Simulation summary

With strained cells' levels (r²SCAN, without spin-orbit coupling), we obtain for InGaTe3Se2 in Cm (temperature: 300, bands: hse06, carriers: electrons, doping: 19) an electrons' deformation potential of 2.4 eV.
Calculations on the ScLuBr4Cl2 (100) surface in #12 with r²SCAN+rVV10 yield an ionization energy of 7.60 eV.